First-principles data

We ran rev-vdW-DF2//r2SCAN+rVV10 on the etch step (*N)3Si(NH2) + H2O(g) → (*N)3Si(OH) + NH3(g) (H2O replacing NH2) on β-Si3N4(10-10) with 4.5 NH2 and 4.5 NH per nm² (1.32 nm² cell) (remark: r2SCAN+rVV10 missed its lab check on barriers) and found that its activation energy from the adsorbed state is 1.18 eV, its ΔE‡ measured from the separated reactants is 0.62 eV and its backward activation energy E_a,b (adsorbed products as reference) is 1.62 eV.